{"formula": "lanthanum hafnium oxide (La2HfO5)", "sg": "C2/c", "xc": "r2SCAN meta-GGA", "shortest Hf–O bond length [Å]": 2.07, "shortest La–O bond length [Å]": 2.34}
{"formula": "Fr5Pt3N3", "sg": "P-62m", "xc": "r2SCAN+rVV10", "shortest Pt–N bond length [Å]": 1.88, "shortest Fr–N bond length [Å]": 3.23}
{"formula": "C15H19N", "sg": "P-1", "xc": "r2SCAN+rVV10", "shortest C–H bond length [Å]": 1.08, "first-neighbor distance r(C–C) [Å]": 1.33, "shortest C–N bond length [Å]": 1.46}
{"formula": "rubidium strontium cadmium sulfide (Rb2SrCd2S4)", "sg": "C2/m", "xc": "r2SCAN+rVV10", "shortest Cd–S bond length [Å]": 2.46, "shortest Sr–S bond length [Å]": 2.95, "shortest Rb–S bond length [Å]": 3.43}
{"formula": "Hf2Ni3Al5", "sg": "Cmc21", "xc": "r2SCAN meta-GGA", "shortest Ni–Al bond length [Å]": 2.37, "shortest Hf–Ni bond length [Å]": 2.59}
{"formula": "cobalt gallium rhodium oxide (CoGaRhO4)", "sg": "P4122", "xc": "r2SCAN+U", "shortest Ga–O bond length [Å]": 1.86, "shortest Rh–O bond length [Å]": 2.04, "shortest Co–O bond length [Å]": 2.07}
{"formula": "Mn3GeS7", "sg": "P1", "xc": "r2SCAN+rVV10", "shortest Ge–S bond length [Å]": 2.24, "shortest Mn–S bond length [Å]": 2.30}
{"formula": "Ti-W-Mn compound TiWMn", "sg": "Cmcm", "xc": "r2SCAN meta-GGA", "shortest Ti–Mn bond length [Å]": 2.56, "shortest W–Mn bond length [Å]": 2.59}
{"formula": "Rh-Ir-Pd compound Rh9Ir2Pd", "sg": "P4/mmm", "xc": "r2SCAN meta-GGA", "shortest Rh–Ir bond length [Å]": 2.65, "first-neighbor distance r(Rh–Rh) [Å]": 2.68, "shortest Rh–Pd bond length [Å]": 2.70}
{"formula": "TlCuRhBr6", "sg": "C2", "xc": "r2SCAN+rVV10", "shortest Cu–Br bond length [Å]": 2.43, "shortest Rh–Br bond length [Å]": 2.47, "shortest Tl–Br bond length [Å]": 3.17}
{"formula": "magnesium thorium sulfide (MgTh8S17)", "sg": "C2/m", "xc": "r2SCAN meta-GGA", "shortest Mg–S bond length [Å]": 2.46, "shortest Th–S bond length [Å]": 2.79}
{"formula": "RbYbZrF7", "sg": "Cmcm", "xc": "r2SCAN meta-GGA", "shortest Zr–F bond length [Å]": 2.04, "shortest Yb–F bond length [Å]": 2.26, "shortest Rb–F bond length [Å]": 2.96}
{"formula": "Hf3Co2RhGa3", "sg": "P-62m", "xc": "r2SCAN meta-GGA", "shortest Rh–Ga bond length [Å]": 2.55, "shortest Co–Ga bond length [Å]": 2.56, "shortest Hf–Co bond length [Å]": 2.70}
{"formula": "magnesium cadmium chromium oxide (MgCdCr4O8)", "sg": "F-43m", "xc": "r2SCAN+U", "shortest Cr–O bond length [Å]": 1.99, "shortest Mg–O bond length [Å]": 2.01, "shortest Cd–O bond length [Å]": 2.11}
{"formula": "Zr-Rh-Sn compound ZrRh4Sn6", "sg": "I-42m", "xc": "r2SCAN meta-GGA", "shortest Rh–Sn bond length [Å]": 2.57, "shortest Zr–Rh bond length [Å]": 3.08}
{"formula": "La-Ag-Sn compound La2AgSn2", "sg": "C2/m", "xc": "r2SCAN meta-GGA", "shortest Ag–Sn bond length [Å]": 2.79, "shortest La–Sn bond length [Å]": 3.33}